Au4 Li15 (I-43d, No. 220), 197Au Mössbauer resonance by r2SCAN -> quadrupole splitting (Au) -0.27 mm/s, field gradient Vzz (Au) -2.56 ×10²¹ V/m², field gradient's asymmetry (Au) 0.00
Ir1 Rh1 Ti2 (Cmmm, No. 65), 193Ir Mössbauer resonance by r2SCAN -> quadrupole splitting (Ir) 0.91 mm/s, field gradient Vzz (Ir) 5.76 ×10²¹ V/m², field gradient's asymmetry (Ir) 0.35
Au1 Cs1 Gd1 Te3 (Cmcm, No. 63), 197Au Mössbauer resonance by r²SCAN+rVV10 -> quadrupole splitting (Au) -1.03 mm/s, field gradient Vzz (Au) -9.02 ×10²¹ V/m², field gradient's asymmetry (Au) 0.67
Y2Au2Zn3 (C2/m), 197Au Mössbauer spectrum by r2SCAN -> quadrupole splitting (Au) 1.61 mm/s, field gradient Vzz (Au) 14.5 ×10²¹ V/m², field gradient's asymmetry (Au) 0.55
Ga3 Ir2 Sc2 (C2/m, No. 12), 193Ir Mössbauer resonance by r2SCAN -> quadrupole splitting (Ir) 2.54 mm/s, field gradient Vzz (Ir) 14.9 ×10²¹ V/m², field gradient's asymmetry (Ir) 0.82
CaIr2Zn9 (I41/amd), 193Ir Mössbauer spectrum by r2SCAN -> quadrupole splitting (Ir) 2.34 mm/s, field gradient Vzz (Ir) 13.8 ×10²¹ V/m², field gradient's asymmetry (Ir) 0.79
Ir1 O9 P3 (Cc, No. 9), 193Ir Mössbauer resonance by r2SCAN -> quadrupole splitting (Ir) 0.36 mm/s, field gradient Vzz (Ir) 2.31 ×10²¹ V/m², field gradient's asymmetry (Ir) 0.34
Ir1 Mg2 Rh9 (P4/mmm, No. 123), 193Ir Mössbauer resonance by r2SCAN -> quadrupole splitting (Ir) -0.40 mm/s, field gradient Vzz (Ir) -2.61 ×10²¹ V/m², field gradient's asymmetry (Ir) 0.00
Au1 Co2 Sn4 (R-3m, No. 166), 197Au Mössbauer resonance by r2SCAN -> quadrupole splitting (Au) -3.32 mm/s, field gradient Vzz (Au) -31.3 ×10²¹ V/m², field gradient's asymmetry (Au) 0.00
Zr3AuC2 (P63/mmc), 197Au Mössbauer spectrum by r2SCAN -> quadrupole splitting (Au) -2.28 mm/s, field gradient Vzz (Au) -21.5 ×10²¹ V/m², field gradient's asymmetry (Au) 0.00
In1 Ir1 Zr1 (Pnma, No. 62), 193Ir Mössbauer resonance by r2SCAN -> quadrupole splitting (Ir) 3.99 mm/s, field gradient Vzz (Ir) 24.6 ×10²¹ V/m², field gradient's asymmetry (Ir) 0.57
Ca2 Ga4 Ir1 Rh3 (P-4m2, No. 115), 193Ir Mössbauer resonance by r2SCAN -> quadrupole splitting (Ir) 4.01 mm/s, field gradient Vzz (Ir) 26.0 ×10²¹ V/m², field gradient's asymmetry (Ir) 0.00